DFT results

compound  symmetry  system  method  remark  result
LiDy4MnCd2  No. 166  -  SevenNet-l3i5 (machine-learned potential)  -  c44 12.34 GPa
Cu5CoSn2  Pmm2  -  MACE-MPA-0 (machine-learned potential)  -  ΔH_f 0.0 eV/atom
NaTl-type LiAl  -  biaxial ε_∥ = +1.5%, (001) plane  r²SCAN  -  V/N 16 Å^3/atom
CuPt-ordered In0.5Ga0.5As  No. 160  -  PET-OMAD-S (machine-learned potential)  -  isotropic shear modulus μ (Hill approximation) 28.93 GPa; E_VRH 74.29 GPa; ΔE relative to P3m1 -3.32 meV per atom; VRH Poisson's ratio 0.284; empirically estimated Vickers hardness 4.368 GPa; polycrystalline P-wave velocity 4.199 km/s
IrCu3N  Pm-3m  -  PBE  -  calculated band-gap energy 0.0 eV
CoNiO3  No. 148  -  PBEsol  -  lattice constant a 4.782 Å; lattice constant c 13.00 Å; density ρ 6.409 g/cm3; avg. NN distance r_NN 1.872 Å; min. O–1NN distance 1.863 Å; longest O–neighbour distance in the first coordination sphere 1.989 Å
Ru3Rh  No. 221  biaxial ε_∥ = +3%, (110) plane  optB86b-vdW  -  V/N 14 Å^3/atom
ordered In0.5Ga0.5Se  -  2D sheet, under an in-plane biaxial strain of +1.5%  HSE06+D3(BJ)  doubtful  ionization potential (IP) 6.3 eV
WMoO2S2  No. 187  biaxial ε_∥ = +1%, (0001) plane  PBE+D3(BJ)  -  lattice constant a 2.998 Å; lattice constant c 11.19 Å; density ρ 7.166 g/cm3; avg. NN distance r_NN 2.239 Å; min. S–1NN distance 2.381 Å; longest S–neighbour distance in the first coordination sphere 2.381 Å
MgSiCSe  No. 160  -  MACE-MPA-0 (machine-learned potential)  without LO-TO splitting  top zone-centre optical mode 764 cm^-1
PdAuPb4  No. 97  biaxial ε_∥ = +2.4%, (001) plane  PET-MAD-S 1.6 (machine-learned potential)  -  V/N 26 Å^3/atom
ordered Fe2Sb0.5P0.5  No. 99  -  SevenNet-0 (machine-learned potential)  -  V/N 13 Å^3/atom
InCuS  No. 28  -  rVV10  -  V/N 25 Å^3/atom
β′-ZnAu  -  -  r²SCAN  -  density of states N(E) averaged over approximately E_F ± 0.2 eV 0.224 states/eV per atom
Co3Cu4  No. 166  biaxial ε_∥ = +1%, (0001) plane  PET-OMat-S (machine-learned potential)  -  strain-induced change in total energy 2.367 meV per atom; direction-averaged in-plane stress σ_ip (positive for tension) 3.304 GPa
MnFe4Co2  No. 42  biaxial ε_∥ = +0.8%, (001) plane  PBE  -  density of states N(E) averaged over approximately E_F ± 0.2 eV 0.976 states/eV per atom; degree of spin polarisation around E_F -3.06 %; max. atomic spin moment m_s 2.668 μ_B; strain-induced change in total energy 1.833 meV per atom; direction-averaged in-plane stress σ_ip (positive for tension) 2.951 GPa